crystal & space group & case & method & work function Φ [eV] \\
\hline
Ti₃Mn₂Rh(112̄0) surface & P3̄m1 & - & DFT-r2SCAN & 4.4 \\
Mo15S19 & P63/m & (10-10) surface & DFT-r2SCAN & 5.5 \\
PrIrBr(0001) surface & P3̄m1 & - & r2SCAN+rVV10 & 4.7 \\
Sc₂Ti₂N₃(1 0 1) surface & C2/m & - & DFT-r2SCAN & 2.8 \\